r²SCAN, of the electrons alone, at long wavelengths predicts that ScHgCsSe<sub>3</sub> in Cmcm has an optical anisotropy Δn of 0.637 and a RI of 2.521.

r²SCAN, of the electrons alone gives BiOI in I4/mmm an optical anisotropy Δn of 0.590 and a RI of 2.438.

r²SCAN, of the electrons alone, at long wavelengths predicts that K<sub>2</sub>BF<sub>5</sub> in P2<sub>1</sub>/c has an optical anisotropy Δn of 0.008 and a RI of 1.375.

r²SCAN, of the electrons alone, at long wavelengths gives Ca<sub>5</sub>P<sub>8</sub> in C2/m an optical anisotropy Δn of 0.079 and a RI of 2.902.

r²SCAN, of the electrons alone, at long wavelengths predicts that NaScS<sub>2</sub>O<sub>8</sub> in P3 has an optical anisotropy Δn of 0.064 and a RI of 1.550. As measured, NaScS2O8 (β) has a refractive index of 1.569 (single crystal, at 589 nm, greatest principal value).

r²SCAN, of the electrons alone gives ScSF in C2/m an optical anisotropy Δn of 0.374 and a RI of 2.204.

HSE06, of the electrons alone, at long wavelengths gives BeTh2O4Se in Pbcm an optical anisotropy Δn of 0.052 and a RI of 2.309.

r²SCAN, of the electrons alone, at long wavelengths predicts that PtK<sub>2</sub>S<sub>2</sub> in Immm has an optical anisotropy Δn of 0.846 and a RI of 2.240.

r²SCAN, of the electrons alone, at long wavelengths predicts that LiUO<sub>5</sub>B in P-1 has an optical anisotropy Δn of 0.246 and a RI of 1.873.

r²SCAN, of the electrons alone, at long wavelengths gives CsTlTe3 in Imm2 an optical anisotropy Δn of 1.669 and a RI of 3.530.

r²SCAN, of the electrons alone predicts that RhSi3As3 in Cm has an optical anisotropy Δn of 0.299 and a RI of 4.120.

r²SCAN, of the electrons alone, at long wavelengths predicts that UK<sub>2</sub>O<sub>4</sub> in I4/mmm has an optical anisotropy Δn of 0.240 and a RI of 1.893.